Calculated properties

Task: estimate the r2SCAN+SOC result for PaS2Cl (space group Cmcm).
Answer: valence-band spin splitting Δ_v 0.00 meV, k-linear spin-splitting coefficient of the valence band 0.00 eV Å, CB spin splitting 0.00 meV and spin-splitting coefficient α_CB 0.00 eV Å

Task: estimate the r2SCAN+SOC result for the Cs-Cd-Sn compound Cs2CdSn (space group Cmcm).
Answer: valence-band spin splitting Δ_v 0.00 meV, k-linear spin-splitting coefficient of the valence band 0.00 eV Å, CB spin splitting 0.00 meV and spin-splitting coefficient α_CB 0.00 eV Å